substitutional As at the Ti site 0.4 Å below the Si/Ti-terminated TiSi(210) surface, setting with a > c > b
functional: r2SCAN+rVV10 on rescaled rev-vdW-DF2 geometries
remark: the same calculation in rev-vdW-DF2 missed its lab check on pure metals
E_form(As_Ti) with respect to AsH3(g) − 3/2 H2(g) and solid Ti: 1.53 eV
segregation energy E_seg with respect to the same type of site at a depth of 5.1 Å (negative if this site is favoured): -2.13 eV

Ir in place of one Ni atom 5.0 Å below the Ni/Si-terminated NiSi(010) surface, axes b < a < c
functional: RPBE on rescaled rev-vdW-DF2 geometries
remark: the same calculation in rev-vdW-DF2 missed its lab check on pure metals
ΔE for host + Ir(s) → host with Ir replacing one Ni + Ni(s, ferromagnetic): -0.41 eV